Computed values

With PET-OMat-S (machine-learned potential), we obtain for Cu2HgSnS2Se2 (Ama2) a volume per atom of 23.6 A^3/atom.

Calculations on MoCr2C (Cmcm) (+1.5% uniaxial strain along [100]) with r2SCAN yield a density of states N(E) averaged over approximately E_F ± 0.2 eV of 0.707 states/eV per atom, a ΔE vs. the undeformed cell of 2.636 meV per atom and a uniaxial stress (tension positive) of 5.415 GPa.

With HSE06, we obtain for ZnTe (P4_2/mnm) (+1.5% shear strain between [110] and [001]) a computed E_g of 2.23 eV. In the lab, unstrained ZnTe (F-43m) shows a band gap of 2.2 eV (approximate).

With LDA, we obtain for Co3Si (Fm-3m) (on the lattice of Ru3Si) a magnetic moment of 1.07 μB per atom.

With HSEsol, we obtain for PdAgZnAl (P4_2/mmc) (remark: doubtful) a density of states N(E) averaged over approximately E_F ± 0.4 eV of 0.204 states/eV per atom.

With MS-PBEl, we obtain for EuAg2GeSi (I4mm) a volume per atom of 19.7 A^3/atom.

Calculations on BaAgBiS3 (P2_1/m) with r2SCAN yield a cell parameter a of 8.550 angstrom, a cell length b of 4.172 angstrom, a lattice parameter c of 9.194 angstrom, a calculated density of 5.773 g/cm³, a mean nearest-neighbour (NN) spacing of 2.762 angstrom and a lattice parameter β (conventional cell) of 105.1 °.

Calculations on Ni2In-type MnFeGe (+3% uniaxial strain along [1-100]) with LAK yield a density of states N(E) averaged over approximately E_F ± 0.2 eV of 0.476 states/eV per atom, a DOS spin polarization near E_F of -30.87 % and a largest local spin magnetic moment μ_spin of 3.485 μB.

Calculations on MnIn2 (P4/mmm) with PBEsol yield a magnetic moment of 0.70 μB per atom.

Calculations on brookite TiO2 (Pbca) (+1.5% biaxial strain in the (001) plane, other dimensions held) with PBEsol yield a computed minimum direct band gap of 2.305 eV. Experiment gives unstrained TiO2 (brookite, Pbca) a band gap of 3.2 eV (direct).

With PBEsol, we obtain for Hf5Cd4Al (P4/mmm) (+1.5% biaxial strain in the (001) plane) (remark: doubtful) a ΔE vs. the undeformed cell of 3.089 meV per atom.

With LDA, we obtain for CaN6 (Fddd) (-3.6% biaxial strain in the (100) plane) an effective mass of electrons of 0.80 m_e.

With r2SCAN, we obtain for VPSe (Immm) (+2.25% biaxial strain in the (001) plane) a cell parameter a of 3.448 angstrom, a cell length b of 4.827 angstrom, a lattice parameter c of 11.53 angstrom, a calculated density of 5.566 g/cm³, a mean nearest-neighbour (NN) spacing of 2.503 angstrom and a shortest bond length from V to its first coordination sphere of 2.528 angstrom.

With HSE06, we obtain for Mg6SeS2Te3 (P31m) (-0.5% biaxial strain in the (0001) plane) a cell parameter a of 7.446 angstrom, a lattice parameter c of 7.054 angstrom, a calculated density of 3.293 g/cm³, a mean nearest-neighbour (NN) spacing of 2.555 angstrom, a shortest bond length from Te to its first coordination sphere of 2.719 angstrom and a longest Te–X distance (X = first-shell neighbor) of 2.800 angstrom.

Calculations on RbKS (Pnma) with r2SCAN yield an effective mass of electrons of 0.32 m_e.

Calculations on KCdCl2Br (P4/mmm) with r2SCAN (remark: doubtful) yield a direction-averaged hole mass m_h (harmonic mean) of 0.564 m_e.

With rev-vdW-DF2, we obtain for TaW3S5Se3 (Cm) (-1% biaxial strain in the (100) plane) a density of states N(E) averaged over approximately E_F ± 0.4 eV of 0.301 states/eV per atom, a ΔE vs. the undeformed cell of 3.177 meV per atom and a direction-averaged in-plane stress σ_ip (positive for tension) of -2.602 GPa.

Calculations on Nb5Ga2C3 (R-3m) with r2SCAN yield a volume per atom of 13.8 A^3/atom.

With r2SCAN, we obtain for IrCr2SbO8 (Cmmm) (remark: doubtful) a volume per atom of 10.5 A^3/atom.

With PBEsol, we obtain for ZrTi2Pd5 (Imm2) a volume per atom of 15.8 A^3/atom.

With r2SCAN, we obtain for MoCoGaC (P6_3mc) a volume per atom of 11.8 A^3/atom.

With PBEsol, we obtain for Co2Ni2GeSi (P4/mmm) (on the lattice of Ni2Pd2GeSi) a magnetic moment of 0.11 μB per atom.

Calculations on W7Co6 (R-3m) (+2.4% biaxial strain in the (10-10) plane) with EAM (force field) yield a ΔE vs. the undeformed cell of 17.82 meV per atom and a direction-averaged in-plane stress σ_ip (positive for tension) of 8.188 GPa.

With r2SCAN, we obtain for FeCo8 (I4/mmm) (+0.8% uniaxial strain along [100]) a magnetic moment of 1.89 μB per atom.